First-principles data

## Co<sub>3</sub>Mn<sub>2</sub>O<sub>6</sub>(OH)<sub>4</sub> (space group Cm, #8)
r2SCAN+rVV10 results
net spin moment: 0.00 μB per atom

## TmScS<sub>3</sub> (space group R32, #155)
r2SCAN results
remark: 4f moments left out
net spin moment: 0.00 μB per atom

## AuSBr (space group P2<sub>1</sub>/c, #14)
r2SCAN+D4 results
net spin moment: 0.00 μB per atom

## Ba2LaSb4 (space group R-3m)
r2SCAN results
net spin moment: 0.00 μB per atom

## HfPdGa (space group P-62m, #189)
r2SCAN results
net spin moment: 0.00 μB per atom

## ZnI3Br (space group Fddd)
PBE results
net spin moment: 0.00 μB per atom

## FePSe (space group P21/c)
r2SCAN+rVV10 results
net spin moment: 0.00 μB per atom

## ScZrBr<sub>4</sub>F<sub>2</sub> (space group Cmmm, #65)
r2SCAN+rVV10 results
net spin moment: 0.00 μB per atom